Simulation summary

compound, case, functional, remark, result
solid C15H30N3O6Sb (SMILES CCN(CC)C(=O)[O][Sb]([O]C(=O)N(CC)CC)[O]C(=O)N(CC)CC), "molecular crystal, space group R-3, 2 formula units per primitive cell", r²SCAN+rVV10//rev-vdW-DF2, the same calculation in rev-vdW-DF2 missed its lab check on differences between like compounds, sublimation energy at 0 K without ZPE 194.8 kJ mol⁻¹; sublimation enthalpy at 298 K from the static energy with a −2RT correction 189.8 kJ mol⁻¹
solid C3H6Cl6Ge3 (SMILES [Cl][Ge]1([Cl])[CH2][Ge]([Cl])([Cl])[CH2][Ge]([Cl])([Cl])[CH2]1), "molecular crystal, space group P-1, 2 formula units per primitive cell, hypothetical packing copied from the Si analogue", r²SCAN-D4//rev-vdW-DF2, the same calculation in rev-vdW-DF2 missed its lab check on differences between like compounds, sublimation energy at 0 K without ZPE 101.8 kJ mol⁻¹; molar enthalpy of sublimation at T = 298 K 97.2 kJ mol⁻¹; D4 vdW part of the vibrationless sublimation energy 63.3 kJ mol⁻¹
sublimation 1/2 Cu2(C11H23N2O)2(s) → CuC11H23N2O(g) (C11H23N2O has SMILES CC(C)N=C([N-]C(C)C)OC(C)(C)C), "molecular crystal, space group Pbca, 4 formula units per primitive cell", r²SCAN+rVV10//rev-vdW-DF2, the same calculation in rev-vdW-DF2 missed its lab check on differences between like compounds, sublimation energy at 0 K without ZPE 332.8 kJ mol⁻¹; molar enthalpy of sublimation at T = 298 K 325.8 kJ mol⁻¹
sublimation of 1/2 Co2(CO)8(s) to CoC4O4(g), "molecular crystal, space group P21/m, 4 formula units per primitive cell", r²SCAN-D4//rev-vdW-DF2, the same calculation in rev-vdW-DF2 missed its lab check on differences between like compounds, sublimation energy at 0 K without ZPE 130.3 kJ mol⁻¹; molar enthalpy of sublimation at T = 298 K 123.2 kJ mol⁻¹
solid Nb(NEt2)5, "molecular crystal, space group P1, 3 formula units per primitive cell", r²SCAN+rVV10//rev-vdW-DF2, the same calculation in rev-vdW-DF2 missed its lab check on differences between like compounds, sublimation energy at 0 K without ZPE 145.3 kJ mol⁻¹; sublimation enthalpy at 298 K from the static energy with a −2RT correction 140.3 kJ mol⁻¹
solid W(C4H6)(CO)4 (C4H6 has SMILES C=CC=C), "molecular crystal, space group P-1, 2 formula units per primitive cell, hypothetical packing copied from the Cr analogue", r²SCAN+rVV10//rev-vdW-DF2, the same calculation in rev-vdW-DF2 missed its lab check on differences between like compounds, sublimation energy at 0 K without ZPE 96.0 kJ mol⁻¹; molar enthalpy of sublimation at T = 298 K 90.5 kJ mol⁻¹
solid Ti(C12H23P)2Cl4 (C12H23P has SMILES C1CCC(PC2CCCCC2)CC1), "molecular crystal, space group P21/c, 2 formula units per primitive cell", r²SCAN+rVV10//rev-vdW-DF2, the same calculation in rev-vdW-DF2 missed its lab check on differences between like compounds, sublimation energy at 0 K without ZPE 210.9 kJ mol⁻¹; sublimation enthalpy at 298 K from the static energy with a −2RT correction 206.0 kJ mol⁻¹
solid SiH4, "molecular crystal, space group P212121, 4 formula units per primitive cell, hypothetical packing copied from the Ge analogue", PBE0-D4//rev-vdW-DF2, the same calculation in rev-vdW-DF2 missed its lab check on differences between like compounds; the crystal has an imaginary mode, sublimation energy at 0 K without ZPE 21.1 kJ mol⁻¹; molar enthalpy of sublimation at T = 298 K 16.3 kJ mol⁻¹; D4 vdW part of the vibrationless sublimation energy 21.8 kJ mol⁻¹
the sublimation 1/3 Cu3(C5H7N2)3(s) → CuC5H7N2(g) (C5H7N2 has SMILES Cc1cc(C)[n-]n1), "molecular crystal, space group P-1, 2 formula units per primitive cell", r²SCAN+rVV10//rev-vdW-DF2, the same calculation in rev-vdW-DF2 missed its lab check on differences between like compounds, sublimation energy at 0 K without ZPE 367.6 kJ mol⁻¹; sublimation enthalpy at 298 K from the static energy with a −2RT correction 362.7 kJ mol⁻¹
solid In(C5H15N2Si)3 (C5H15N2Si has SMILES CN(C)[N-][Si](C)(C)C), "molecular crystal, space group P-1, 4 formula units per primitive cell", rev-vdW-DF2, this method missed its lab check on differences between like compounds; this functional's sublimation energies depend on the pseudopotentials, sublimation energy at 0 K without ZPE 131.3 kJ mol⁻¹; sublimation enthalpy at 298 K from the static energy with a −2RT correction 126.3 kJ mol⁻¹; cohesive energy of the crystal relative to unrelaxed molecules 137.4 kJ mol⁻¹; negative of the intramolecular strain energy in the crystal -6.0 kJ mol⁻¹
solid Zr(C13H14)Br2 (C13H14 has SMILES CC(C)(c1ccc[cH-]1)c1ccc[cH-]1), "molecular crystal, space group P21/m, 2 formula units per primitive cell", PBE0-D4//rev-vdW-DF2, the same calculation in rev-vdW-DF2 missed its lab check on differences between like compounds, sublimation energy at 0 K without ZPE 112.2 kJ mol⁻¹; molar enthalpy of sublimation at T = 298 K 108.1 kJ mol⁻¹; D4 vdW part of the vibrationless sublimation energy 100.8 kJ mol⁻¹
solid Ru(C5Me5)2, "molecular crystal, space group Cmce, 2 formula units per primitive cell, hypothetical packing copied from the Fe analogue", rev-vdW-DF2, this method missed its lab check on differences between like compounds; this functional's sublimation energies depend on the pseudopotentials, sublimation energy at 0 K without ZPE 109.3 kJ mol⁻¹; molar enthalpy of sublimation at T = 298 K 104.6 kJ mol⁻¹; cohesive energy of the crystal relative to unrelaxed molecules 114.9 kJ mol⁻¹; negative of the intramolecular strain energy in the crystal -5.5 kJ mol⁻¹
the sublimation Al(tmeda)H3(s) → Al(tmeda)H3(g), "chain structure, space group P21/c, 4 formula units per primitive cell", PBE0-D4//rev-vdW-DF2, the same calculation in rev-vdW-DF2 missed its lab check on differences between like compounds, sublimation energy at 0 K without ZPE 109.8 kJ mol⁻¹; molar enthalpy of sublimation at T = 298 K 102.6 kJ mol⁻¹; D4 vdW part of the vibrationless sublimation energy 67.8 kJ mol⁻¹
solid B3N3H3Br3 (SMILES BrB1NB(Br)NB(Br)N1), "molecular crystal, space group Pnma, 4 formula units per primitive cell", rev-vdW-DF2, this method missed its lab check on differences between like compounds; this functional's sublimation energies depend on the pseudopotentials, sublimation energy at 0 K without ZPE 94.7 kJ mol⁻¹; molar enthalpy of sublimation at T = 298 K 91.1 kJ mol⁻¹; cohesive energy of the crystal relative to unrelaxed molecules 96.1 kJ mol⁻¹; negative of the intramolecular strain energy in the crystal -1.3 kJ mol⁻¹
solid Ti(C13H14)(OMe)(Me) (C13H14 has SMILES CC(C)(c1ccc[cH-]1)c1ccc[cH-]1), "molecular crystal, space group P21/c, 4 formula units per primitive cell, hypothetical packing copied from the Zr analogue", rev-vdW-DF2, this method missed its lab check on differences between like compounds; this functional's sublimation energies depend on the pseudopotentials, sublimation energy at 0 K without ZPE 112.6 kJ mol⁻¹; sublimation enthalpy at 298 K from the static energy with a −2RT correction 107.6 kJ mol⁻¹; cohesive energy of the crystal relative to unrelaxed molecules 116.7 kJ mol⁻¹; negative of the intramolecular strain energy in the crystal -4.1 kJ mol⁻¹
sublimation Zn2(C7H14NS2)4(s) → Zn2(C7H14NS2)4(g) (C7H14NS2 has SMILES CCCCCCNC(=S)[S-]), "molecular crystal, space group P-1, 1 formula unit per primitive cell", rev-vdW-DF2, this method missed its lab check on differences between like compounds; this functional's sublimation energies depend on the pseudopotentials, sublimation energy at 0 K without ZPE 366.6 kJ mol⁻¹; sublimation enthalpy at 298 K from the static energy with a −2RT correction 361.6 kJ mol⁻¹; cohesive energy of the crystal relative to unrelaxed molecules 378.7 kJ mol⁻¹; negative of the intramolecular strain energy in the crystal -12.1 kJ mol⁻¹
sublimation 1/2 Zr2(dmap)2(OiPr)6(s) → ZrC14H33NO4(g), "molecular crystal, space group P-1, 2 formula units per primitive cell, an ordered model of a disordered crystal", PBE0-D4//rev-vdW-DF2, the same calculation in rev-vdW-DF2 missed its lab check on differences between like compounds, sublimation energy at 0 K without ZPE 136.3 kJ mol⁻¹; sublimation enthalpy at 298 K from the static energy with a −2RT correction 131.4 kJ mol⁻¹
solid C14H36N8Si (SMILES CN(C)C(=N[Si](N=C(N(C)C)N(C)C)(N(C)C)N(C)C)N(C)C), "molecular crystal, space group P21/c, 4 formula units per primitive cell, hypothetical packing copied from the Ge analogue", r²SCAN-D4//rev-vdW-DF2, the same calculation in rev-vdW-DF2 missed its lab check on differences between like compounds, sublimation energy at 0 K without ZPE 120.1 kJ mol⁻¹; sublimation enthalpy at 298 K from the static energy with a −2RT correction 115.1 kJ mol⁻¹; D4 vdW part of the vibrationless sublimation energy 79.7 kJ mol⁻¹
solid Sc(C5Me5)2(allyl), "molecular crystal, space group I-4, 4 formula units per primitive cell, hypothetical packing copied from the Lu analogue", r²SCAN+rVV10//rev-vdW-DF2, the same calculation in rev-vdW-DF2 missed its lab check on differences between like compounds, sublimation energy at 0 K without ZPE 133.9 kJ mol⁻¹; sublimation enthalpy at 298 K from the static energy with a −2RT correction 128.9 kJ mol⁻¹
solid Cd(C11H22N2PSSe)2 (C11H22N2PSSe has SMILES CC(C)P(=S)(N=C([Se-])N1CCCC1)C(C)C), "molecular crystal, space group P-1, 2 formula units per primitive cell, an ordered model of a disordered crystal", r²SCAN-D4//rev-vdW-DF2, the same calculation in rev-vdW-DF2 missed its lab check on differences between like compounds, sublimation energy at 0 K without ZPE 206.9 kJ mol⁻¹; sublimation enthalpy at 298 K from the static energy with a −2RT correction 202.0 kJ mol⁻¹; D4 vdW part of the vibrationless sublimation energy 133.4 kJ mol⁻¹
formation of one gas-phase Zn2Cl4 molecule from 2 formula units of solid ZnCl2, "framework structure, space group I-42d, 2 formula units per primitive cell", r²SCAN+rVV10//rev-vdW-DF2, the same calculation in rev-vdW-DF2 missed its lab check on differences between like compounds, sublimation energy at 0 K without ZPE 216.8 kJ mol⁻¹; molar enthalpy of sublimation at T = 298 K 211.9 kJ mol⁻¹
solid-phase Ga(C7H13N)Cl2H (with C7H13N given by the SMILES C1CN2CCC1CC2), "molecular crystal, space group Pbcm, 4 formula units per primitive cell", r²SCAN+rVV10//rev-vdW-DF2, the same calculation in rev-vdW-DF2 missed its lab check on differences between like compounds, sublimation energy at 0 K without ZPE 113.9 kJ mol⁻¹; molar enthalpy of sublimation at T = 298 K 109.2 kJ mol⁻¹
sublimation of solid Al2(NiPr2)2H4 to gaseous Al2(NiPr2)2H4, "molecular crystal, space group C2/c, 2 formula units per primitive cell", r²SCAN+rVV10//rev-vdW-DF2, the same calculation in rev-vdW-DF2 missed its lab check on differences between like compounds, sublimation energy at 0 K without ZPE 122.3 kJ mol⁻¹; molar enthalpy of sublimation at T = 298 K 119.1 kJ mol⁻¹
the sublimation Al2(NEt2)2(tBu)2Cl2(s) → Al2(NEt2)2(tBu)2Cl2(g), "molecular crystal, space group P-1, 1 formula unit per primitive cell, hypothetical packing copied from the Ga analogue", r²SCAN-D4//rev-vdW-DF2, the same calculation in rev-vdW-DF2 missed its lab check on differences between like compounds, sublimation energy at 0 K without ZPE 120.5 kJ mol⁻¹; molar enthalpy of sublimation at T = 298 K 117.7 kJ mol⁻¹; D4 vdW part of the vibrationless sublimation energy 78.3 kJ mol⁻¹
solid Sn(OCH2tBu)2, "molecules joined by long bonds, space group P1, 2 formula units per primitive cell", r²SCAN+rVV10//rev-vdW-DF2, the same calculation in rev-vdW-DF2 missed its lab check on differences between like compounds; the molecule's bonding changes as it leaves the crystal, sublimation energy at 0 K without ZPE 184.7 kJ mol⁻¹; molar enthalpy of sublimation at T = 298 K 180.7 kJ mol⁻¹
solid phase of Co(SiF3)(CO)4, "molecular crystal, space group Cmce, 4 formula units per primitive cell", PBE0-D4//rev-vdW-DF2, the same calculation in rev-vdW-DF2 missed its lab check on differences between like compounds, sublimation energy at 0 K without ZPE 70.8 kJ mol⁻¹; molar enthalpy of sublimation at T = 298 K 66.0 kJ mol⁻¹; D4 vdW part of the vibrationless sublimation energy 68.5 kJ mol⁻¹
solid Al(C4H14BN2)2H (C4H14BN2 has SMILES CN(C)[BH2-]N(C)C), "molecular crystal, space group Pnn2, 2 formula units per primitive cell, an ordered model of a disordered crystal", r²SCAN-D4//rev-vdW-DF2, the same calculation in rev-vdW-DF2 missed its lab check on differences between like compounds, sublimation energy at 0 K without ZPE 96.0 kJ mol⁻¹; molar enthalpy of sublimation at T = 298 K 92.5 kJ mol⁻¹; D4 vdW part of the vibrationless sublimation energy 57.4 kJ mol⁻¹
sublimation Zn2(C5H15N2Si)2(Et)2(s) → Zn2(C5H15N2Si)2(Et)2(g) (C5H15N2Si has SMILES CN(C)[N-][Si](C)(C)C), "molecular crystal, space group P-1, 1 formula unit per primitive cell, an ordered model of a disordered crystal", r²SCAN-D4//rev-vdW-DF2, the same calculation in rev-vdW-DF2 missed its lab check on differences between like compounds, sublimation energy at 0 K without ZPE 115.6 kJ mol⁻¹; sublimation enthalpy at 298 K from the static energy with a −2RT correction 110.6 kJ mol⁻¹; D4 vdW part of the vibrationless sublimation energy 79.5 kJ mol⁻¹
"solid Cu2(C6H10)2(C2O4) (C6H10 has SMILES CCC#CCC, C2O4 has SMILES O=C([O-])C(=O)[O-])", "molecular crystal, space group P21/c, 2 formula units per primitive cell", r²SCAN-D4//rev-vdW-DF2, the same calculation in rev-vdW-DF2 missed its lab check on differences between like compounds, sublimation energy at 0 K without ZPE 173.9 kJ mol⁻¹; molar enthalpy of sublimation at T = 298 K 170.1 kJ mol⁻¹; D4 vdW part of the vibrationless sublimation energy 88.2 kJ mol⁻¹
solid Al2(NEt2)2(tBu)Cl3, "molecular crystal, space group P21/c, 4 formula units per primitive cell, hypothetical packing copied from the Ga analogue", r²SCAN+rVV10//rev-vdW-DF2, the same calculation in rev-vdW-DF2 missed its lab check on differences between like compounds, sublimation energy at 0 K without ZPE 128.3 kJ mol⁻¹; sublimation enthalpy at 298 K from the static energy with a −2RT correction 123.4 kJ mol⁻¹
solid Hf(C12H14NO)2(NMe2)2 (C12H14NO has SMILES CC([O-])=CC(C)=Nc1ccc(C)cc1), "molecular crystal, space group P21/c, 4 formula units per primitive cell", r²SCAN-D4//rev-vdW-DF2, the same calculation in rev-vdW-DF2 missed its lab check on differences between like compounds, sublimation energy at 0 K without ZPE 149.8 kJ mol⁻¹; sublimation enthalpy at 298 K from the static energy with a −2RT correction 144.9 kJ mol⁻¹; D4 vdW part of the vibrationless sublimation energy 108.0 kJ mol⁻¹
solid phase of WF6, "molecular crystal, space group Pnma, 4 formula units per primitive cell", r²SCAN-D4//rev-vdW-DF2, "the same calculation in rev-vdW-DF2 missed its lab check on differences between like compounds; the volume may be wrong, to judge by measurements", sublimation energy at 0 K without ZPE 43.9 kJ mol⁻¹; molar enthalpy of sublimation at T = 298 K 38.9 kJ mol⁻¹; D4 vdW part of the vibrationless sublimation energy 21.4 kJ mol⁻¹